Computed values

Q: What does DFT (LDA) give for a neutral N vacancy (site 3 of 4) in Ge3N4 in P31c (28-atom cell, Ge-rich) (remark: doubtful: it includes the strain energy of another functional's geometry)?
A: The defect formation energy is 2.74 eV.

Task: estimate the PET-OMat-S (machine-learned potential) result for a neutral vacant Ga site (Va_Ga) (next to 4 P) in As2Ga6P3Sb in P3m1 (pure-element reservoirs, 36-atom supercell).
Answer: defect formation energy 3.63 eV

Q: What does DFT-PBE give for a neutral In-on-Sb antisite (In_Sb) (site 1 of 2) in ordered InAs0.25Sb0.75 in P-4m2 (pure-element reservoirs, 32-atom supercell) (remark: doubtful)?
A: The defect formation energy is 0.88 eV.

Task: estimate the DFT (LDA) result for a neutral vacant C site (Va_C) (site 2 of 3) in C3Mo2Ti2 in R3m (pure-element reservoirs, 28-atom supercell) (remark: doubtful: it includes the strain energy of another functional's geometry).
Answer: defect formation energy 1.62 eV

Task: estimate the SevenNet-l3i5 (machine-learned potential) result for a neutral vacant Se site (Va_Se) (site 1 of 3) in PtS3Se3Sn2 in Cm (pure-element reservoirs, 36-atom supercell) (remark: doubtful: it includes the strain energy of another functional's geometry).
Answer: defect formation energy 0.77 eV

Q: What does DFT-PBEsol give for a neutral vacant Si site (Va_Si) (site 1 of 9) in CSi3 in P3m1 (36-atom host supercell, C-rich regime) (remark: doubtful: it includes the strain energy of another functional's geometry)?
A: The defect formation energy is 3.36 eV.

Task: estimate the DFT-PBE result for a neutral Si-on-Ge antisite in SnGe2SiO8 in C2/m (36-atom cell, from the pure elements) (remark: doubtful: it includes the strain energy of another functional's geometry).
Answer: defect formation energy -3.25 eV

Task: estimate the DFT-r2SCAN result for a neutral O interstitial in Hf4SnGeSi2O16 in P-4m2 (24-atom cell, from the pure elements) (remark: doubtful: it includes the strain energy of another functional's geometry).
Answer: defect formation energy 1.71 eV